{"compound": "WAs2", "space_group": "C2/m", "system": "Li substituting for W, 1 in 12", "method": "DFT (r2SCAN)", "density of states within about 0.4 eV of the Fermi level [states/eV per atom]": 0.348}
{"compound": "monoclinic Cs2LiAgTiTe4", "space_group": "P2", "method": "PET-MAD-S 1.6 (machine-learned potential)", "energy of mixing from Cs2Li2TiTe4 and Cs2Ag2TiTe4 in the C222 structure [meV/atom]": -3.454}
{"compound": "orthorhombic Ir2Ni", "space_group": "Immm", "method": "rev-vdW-DF2", "density of states within about 0.2 eV of the Fermi level [states/eV per atom]": 1.128, "mean Fermi velocity [10⁵ m/s]": 3.594}
{"compound": "rhombohedral Rb3SbF6", "space_group": "R3", "system": "Hf(Sb) center, 1 in 4", "method": "rVV10", "remark": "doubtful: it includes the strain energy of another functional's geometry", "substitution energy [eV]": -4.47}
{"compound": "Zr2VS4Te2", "system": "two-dimensional crystal", "method": "DFT (r2SCAN)", "remark": "doubtful", "work function [eV]": 5.76}
{"compound": "Nb3Te2", "space_group": "I4/mmm", "system": "S substituting for Te, 1 in 10", "method": "BEEF-vdW", "substitution energy [eV]": -0.98}
{"compound": "CrZn6", "space_group": "I4/mmm", "system": "Al substituting for Zn (site 1 of 2), 1 in 24", "method": "DFT-PBEsol", "density of states within about 0.4 eV of the Fermi level [states/eV per atom]": 0.424, "spin polarisation near the Fermi level [%]": -16.37, "net spin moment of the cell [μB]": 0.795, "largest spin moment on one atom [μB]": 1.220}
{"compound": "tetragonal SrCuZnGe2", "space_group": "P4/nmm", "system": "(100) surface, 6.4 Å film", "method": "DFT-PBEsol", "work function [eV]": 3.92}
{"compound": "tetragonal V8Pt", "space_group": "I4/mmm", "method": "MEAM (force field)", "bulk modulus [GPa]": 167}
{"compound": "RbPdF6", "system": "(11-20) film, about 8 Å thick (on the ordered crystal's own axes), with Br for the outermost F", "method": "DFT-PBEsol", "remark": "doubtful: the average over energy may be far from the value at the Fermi level itself, and can even change the other way", "density of states within about 0.2 eV of the Fermi level [states/eV per atom]": 0.685}
{"compound": "monoclinic K2AgAuS2", "space_group": "C2/m", "system": "(100) surface, 12.1 Å film", "method": "DFT (r2SCAN)", "calculated smallest direct gap [eV]": 2.349}
{"compound": "rhombohedral zinc metastannate", "space_group": "R3m", "system": "two-dimensional crystal, 2 layers", "method": "HSE06+D3(BJ)", "remark": "doubtful", "electron affinity [eV]": 5.65}
{"compound": "Ti3Nb2Ge3", "space_group": "P63/mcm", "system": "V substituting for Ti, 1 in 12", "method": "DFT-PBEsol", "density of states within about 0.4 eV of the Fermi level [states/eV per atom]": 0.749, "spin polarisation near the Fermi level [%]": 1.65, "largest spin moment on one atom [μB]": 0.507}
{"compound": "rhombohedral Mo3Se3I", "space_group": "R-3", "method": "hybrid DFT (HSE06)", "density of states within about 0.4 eV of the Fermi level [states/eV per atom]": 0.402}
{"compound": "orthorhombic TiAl2", "space_group": "Cmmm", "system": "vanadium on the Ti site, 1 in 12", "method": "DFT-PBEsol", "density of states within about 0.4 eV of the Fermi level [states/eV per atom]": 0.489}
{"compound": "orthorhombic ZrNiGe", "space_group": "Pnma", "system": "(010) surface, 3.9 Å film", "method": "DFT-PBEsol", "density of states within about 0.2 eV of the Fermi level [states/eV per atom]": 0.688}
{"compound": "Sb4Se3Te3", "system": "Sn substituting for Sb (site 1 of 4) in a sheet, 12.5% Sn", "method": "WC", "remark": "doubtful", "work function [eV]": 5.07}
{"compound": "hexagonal Sc3Pd2Zn3", "space_group": "P-62m", "method": "HISS+SOC", "calculated band gap [eV]": 0.00}
{"compound": "tetragonal BaCaIr2N2", "space_group": "P-4m2", "system": "Sr(Ca) center, 1 in 4", "method": "PET-OMat-S (machine-learned potential)", "substitution energy [eV]": 0.30}
{"compound": "Sc3O", "space_group": "P6322", "system": "neutral C interstitial, 24-atom cell", "method": "DFT (r2SCAN)", "density of states within about 0.4 eV of the Fermi level [states/eV per atom]": 1.030}
{"compound": "tetragonal Co2PdAl3", "space_group": "P4/mmm", "system": "neutral V(Pd) center, 24-atom cell", "method": "DFT (r2SCAN)", "density of states within about 0.4 eV of the Fermi level [states/eV per atom]": 0.376}
{"compound": "hexagonal TiVC2", "space_group": "P6_3/mmc", "system": "(11-20) surface, 4.5 Å film", "method": "hybrid DFT (HSE06)", "remark": "doubtful: the cells may be in different spin or electronic states, so their differences needn't come from the stated change", "density of states within about 0.2 eV of the Fermi level [states/eV per atom]": 0.340}
{"compound": "hexagonal Rh3Cu", "space_group": "P-6m2", "system": "(11-20) surface, 6.7 Å film", "method": "r²SCAN+SOC", "remark": "doubtful: it includes the strain energy of another functional's geometry", "surface energy [J/m²]": 2.38}
{"compound": "rhombohedral Zn4Si3GeO12", "space_group": "R3", "method": "MACE-MPA-0 (machine-learned potential)", "energy of formation [eV per atom]": -2.01}
{"compound": "SrPdP", "space_group": "P213", "method": "PET-OMat-S (machine-learned potential)", "volume [Å³ per atom]": 22.5}
{"compound": "monoclinic Hf4Mn2Fe5Co", "space_group": "C2/m", "method": "DFT (r2SCAN)", "remark": "doubtful", "energy of formation [eV per atom]": -0.26}
{"compound": "tetragonal Pd3CuGa2", "space_group": "P4/mmm", "system": "Au(Cu) center, 1 in 4", "method": "OFR2", "density of states within about 0.4 eV of the Fermi level [states/eV per atom]": 0.369}
{"compound": "YMnSiN", "system": "film with its surfaces parallel to the (100) planes, about 7 Å thick (on the ordered crystal's own axes), with Ni for the outermost Mn", "method": "hybrid DFT (HSE06)", "calculated band gap [eV]": 0.00}
{"compound": "tetragonal CrAl", "space_group": "P4/nmm", "system": "(110) surface, 12.6 Å film", "method": "hybrid DFT (HSE06)", "calculated band gap [eV]": 0.00}
{"compound": "rhombohedral Cd5ZnTe6", "space_group": "R3", "system": "Sb(Te) center (site 3 of 4), 1 in 12", "method": "DFT (r2SCAN)", "lattice constant a [Å]": 7.895, "lattice constant c [Å]": 22.66, "mean distance from the doped site to its 4 nearest neighbours [Å]": 2.769, "change in volume per atom [%]": -0.278}
{"compound": "orthorhombic Sr2OBr2", "space_group": "Ibam", "system": "S(O) center, 1 in 6", "method": "hybrid DFT (HSE06)", "calculated widest gap near the Fermi level [eV]": 3.990, "calculated gap between filled and empty levels [eV]": 3.990}
{"compound": "InSbSe3", "system": "Pb(In) center in a sheet, 1 in 4", "method": "DFT (LDA)", "remark": "doubtful: it includes the strain energy of another functional's geometry", "substitution energy [eV]": 0.68}